We ran DFT (LDA) on a 2D sheet of S1 Se1 Zr1 (2L, parallel orientation, Se eclipsing Se) (remark: doubtful) and found that its ionization energy is 5.82 eV.
When Al3 As2 Ga3 P4 [Cm] (superlattice period 2 + 2) is calculated with PBEsol+D3(BJ), the reciprocal of the direction-averaged inverse hole effective mass is 0.261 mₑ.